Computed values

crystal & space group & method & remark & θ$_{D}$ from the mean sound velocity [K] \\
\hline
Y$_{3}$CuZrS$_{7}$ & P6$_{3}$mc & DFT (PBEsol) & - & 162.6 \\
MgBeSe$_{2}$ & Cm & DFT (PBEsol) & - & 318.3 \\
Mg$_{2}$SnSiN$_{4}$ & I-42m & DFT (PBEsol) & - & 616.8 \\
Zn$_{4}$SSe$_{2}$Te & Pmm2 & Stillinger-Weber (force field) & - & 305.0 \\
Ir3Ge & I4/mcm & DFT (PBEsol) & - & 352.5 \\
SrPbAlTaO$_{6}$ & F-43m & vdW-DF2 & - & 480.9 \\
Ta$_{2}$VRh & P4/mmm & DFT (PBEsol) & - & 296.8 \\
Mg$_{3}$HgZn$_{2}$Te$_{6}$ & P3m1 & DFT (PBEsol) & - & 175.1 \\
NaBeN & Cmce & DFT (PBEsol) & - & 604.2 \\
BeAg2SnS4 & I-4 & DFT (PBEsol) & - & 260.2 \\
CaAg$_{2}$S$_{2}$ & P-3m1 & DFT (PBEsol) & - & 292.9 \\
V$_{3}$C$_{2}$N & Immm & DFT (PBEsol) & - & 959.2 \\
VRh & Cmcm & DFT (PBEsol) & - & 462.6 \\
TiIrRhAl & I-4m2 & DFT (PBEsol) & - & 446.6 \\
VPd & P4/mmm & DFT (PBEsol) & - & 462.4 \\
ZnSiN$_{2}$ & R-3m & DFT (PBEsol) & - & 751.8 \\
Ti$_{2}$MoGeSi$_{5}$ & C2 & DFT (PBEsol) & - & 691.8 \\
Pb$_{3}$SSe$_{2}$ & C2/c & DFT (PBEsol) & - & 212.7 \\
Cd$_{2}$SnS$_{4}$ & I-42m & DFT (PBEsol) & - & 195.5 \\
TiAuZn2 & Fm-3m & DFT (PBEsol) & - & 280.7 \\
Na$_{2}$In$_{3}$Cl$_{5}$ & C2/m & PET-MAD-S 1.6 (machine-learned potential) & - & 181.5 \\
Li5PS & P4/mmm & DFT (PBEsol) & - & 654.7 \\
CsBe$_{4}$As$_{3}$ & P4/mmm & r2SCAN meta-GGA & - & 362.0 \\
V2Zn5Fe & C222 & DFT (PBEsol) & doubtful: it relaxed to a cell whose proportions differ from the given one's by over 8% & 331.4 \\